Within an independent-particle absorption spectrum (r²SCAN+U, shifted to HSE06's gap), NbInNi2O6 (space group R3) (gap: HSE06, wavelength: 589, thickness: 500) is found to have a calculated height of the onset of absorption above the band gap of 0.40 eV, a refractive index at 589 nm of 2.22 and a birefringence at 589 nm of 0.066.